Computed values

According to GGA-PBEsol, La4TiTeSe2 (I4/mmm, no. 139) has a DOS within ~0.2 eV of E_F of 0.869 states/eV per atom, a near-E_F spin polarization of -11.05 % and a maximum local spin moment of 1.420 μ_B.
According to r²SCAN, TiAl2 (Pmmn) (+1.5% biaxial strain in the (001) plane) has a DOS within ~0.2 eV of E_F of 0.613 states/eV per atom, a strain energy of 4.211 meV/atom and a ⟨σ_∥⟩ (tension positive) of 2.889 GPa.